Calculated properties

sodium silver carbide NaAgC2 (space group P4/mmm), (110) surface, 7.9 Å thin film by HSE → VBM depth below vacuum 6.2 eV
1T-hafnium ditelluride, Se substitutional on Te (Se_Te), 1/18 substitution by rev-vdW-DF2 → substitution energy -0.7 eV
SrNiO3 (space group P63mc), (10-10) surface, 13.9 Å film by r2SCAN+rVV10 → EA 2.9 eV
intermetallic YCu4Ga8 (space group C2/m), neutral missing Cu atom (V_Cu), relative to the pure elements, supercell of 26 atoms by optPBE-vdW (remark: doubtful: it includes the strain energy of another functional's geometry) → formation energy E_f -0.1 eV
ordered In0.25Ga0.25Al0.5N (space group Amm2) by B3LYP → calculated widest DOS gap near the Fermi level EF 3.353 eV, calculated energy of the lowest unoccupied state relative to the highest occupied state 3.353 eV
beryllium mercury lead sulfide BeHg2PbS4 (space group P-42m) by GGA-PBEsol → volume 24 A^3/atom
rubidium tin chloride RbSn2Cl5 (space group I4/mcm), Ga substitutional on Sn (Ga_Sn), x_Ga = 25% by LDA → net spin magnetic moment per cell 1 μB, highest spin magnetic moment among all atomic sites 0.222 μB
nickel iodide NiI3 (space group R-3), two-dimensional (2D) nanosheet, 2-layer slab by r2SCAN+D3(BJ) → degree of spin polarisation around EF 87.98 %, highest spin magnetic moment among all atomic sites 1.174 μB
InAl3N2P2 (space group P3m1), (11-20) surface, 5.3 Å film by HSE → calculated band gap Eg 1.7 eV
Cu2MnSiS4 (space group I-42m) by GGA-PBEsol → cell parameter a 5.283 Å, c-axis lattice parameter 10.18 Å, theoretical density 3.953 g/cc, mean distance to the closest neighbouring atom 2.208 Å, shortest interatomic distance d_min 2.152 Å; vs experiment: Cu2MnSiS4 (orthorhombic, Pmn21): density = 3.8 g/cm³
LaGaAl3 (space group I4mm), neutral Al vacancy (5-fold site), 45-atom cell by r²SCAN → average outward displacement of the defect's nearest neighbors -0.178 Å, displacement d_max of the most displaced host atom 0.186 Å
KRb3Na2Ir2Br12 (space group Cm) by GGA-PBEsol (remark: doubtful) → directionally averaged hole effective mass (harmonic mean) 2.474 m_0
intermetallic AgCu3, (110)-cut slab, roughly 8 Å in thickness, corresponding to a {100} face of the cubic parent by GGA-PBEsol (remark: doubtful) → near-Fermi-level density of states (DOS, window half-width ≈ 0.2 eV) 0.359 states/eV per atom
ordered GaP0.5Sb0.5 (space group P3m1), (11-20) surface, 8.1 Å thin film by HSE12+SOC → calculated band gap Eg 1.8 eV
CrZn4Ir4 (space group Cm) by GGA-PBEsol (remark: doubtful: the cell and its end members may not have kept one structure) → excess enthalpy over a mechanical mixture of I4/mmm CrIr8 and I4/mmm CrZn8 -66.06 meV/atom
intermetallic CaPd6In6 (space group C2/m), neutral missing Pd atom (V_Pd) (site 2 of 2), relative to the pure elements, supercell of 26 atoms by vdW-DF3-opt2 (remark: doubtful: it includes the strain energy of another functional's geometry) → formation energy E_f 1.4 eV
barium palladium silicide BaPd6Si4 (space group P-6m2), neutral missing Si atom (V_Si) (8-fold site), 33-atom simulation cell by HISS → near-Fermi-level density of states (DOS, window half-width ≈ 0.4 eV) 0.290 states/eV per atom
niobium molybdenum carbide Nb2Mo2C3 (space group C2/m), Ti substitutional on Nb (Ti_Nb), 1/8 substitution by r²SCAN → near-Fermi-level density of states (DOS, window half-width ≈ 0.4 eV) 0.398 states/eV per atom
ordered Cd0.2Hg0.8Se0.8Te0.2 (space group I-4m2), (100) surface, 8.8 Å thin film by vdW-DF-cx → calculated Eg (direct) 0.528 eV
intermetallic Ti2Sn (space group P63/mmc), Bi substitutional on Sn (Bi_Sn), 1/12 substitution by r²SCAN (remark: doubtful: the average over energy may be far from the value at the Fermi level itself, and can even change the other way) → near-Fermi-level density of states (DOS, window half-width ≈ 0.4 eV) 0.857 states/eV per atom
Y3MoC3 (space group Cmcm), neutral Y vacancy (site 2 of 2), 28-atom cell by HSE12s → near-Fermi-level density of states (DOS, window half-width ≈ 0.4 eV) 0.205 states/eV per atom
Sr2TaNbO7 (space group Amm2) by SevenNet-l3i5 (machine-learned potential) → ΔEf -3.0 eV atom⁻¹
titanium telluride Ti2Te3 (space group R-3), I substitutional on Te (I_Te), 1/18 substitution by r²SCAN → cell parameter a 6.807 Å, c-axis lattice parameter 19.05 Å, average of the 4 shortest interatomic distances from the doping site 2.935 Å, atomic volume change ΔΩ/Ω0 0.580 %
La2Pd2Bi (space group P4/mbm) by HSE → near-Fermi-level density of states (DOS, window half-width ≈ 0.4 eV) 0.502 states/eV per atom
intermetallic SrRh2 (space group P63/mmc) by HISS → near-Fermi-level density of states (DOS, window half-width ≈ 0.4 eV) 0.570 states/eV per atom
titanium copper telluride Ti6CuTe2 (space group P-62m) by PET-MAD-S 1.6 (machine-learned potential) → bulk modulus B 122 GPa
scandium silver indium selenide Sc3Ag3InSe8 (space group R-3m) by r2SCAN+D3(BJ)-ATM → near-Fermi-level density of states (DOS, window half-width ≈ 0.4 eV) 0.418 states/eV per atom
iridium indium oxide Ir2InO6 (space group P-31m), (11-20) surface, 7.7 Å thin film by HISS (remark: doubtful: the cells may differ in a second way, such as a distortion that only some of them made, so their differences needn't come from the stated change) → magnetic moment 0.3 μ_B/atom
In4NAs2Sb (space group R3m) by GGA-PBEsol → near-Fermi-level density of states (DOS, window half-width ≈ 0.4 eV) 0.135 states/eV per atom
Sc4Ag2CuAl (space group R-3m), (11-20) surface, 4.7 Å film by HISS → workfunction 3.7 eV
tungsten molybdenum vanadium oxide W2MoVO8 (space group Cmmm), (010) surface, 10.2 Å thin film by r²SCAN (remark: doubtful) → magnetic moment 0.0 μ_B/atom
intermetallic Pd2Bi (space group P-62m), (10-10) surface, 20.0 Å thin film by GGA-PBEsol → near-Fermi-level density of states (DOS, window half-width ≈ 0.2 eV) 0.497 states/eV per atom